Calculated properties

GeSi5N8 (Pm), S substituting for N (site 1 of 8), 1 in 24
functional: DFT (LDA)
remark: doubtful
energy of substitution: 5.5 eV

monoclinic Ti8Si7Ge (No. 10), aluminum replacing silicon (Al_Si) (site 5 of 5), 1 in 14
functional: DFT-PBEsol
energy of substitution: 0.3 eV

monoclinic FeNi3B4 (No. 6), molybdenum replacing iron (Mo_Fe), 1 in 4
functional: SevenNet-l3i5 (machine-learned potential)
energy of substitution: 0.1 eV

trigonal ScGe2SbTe5 (No. 156), indium replacing germanium (In_Ge) (site 1 of 2), 1 in 8
functional: DFT (LDA)
remark: doubtful: it includes the strain energy of another functional's geometry
energy of substitution: -0.2 eV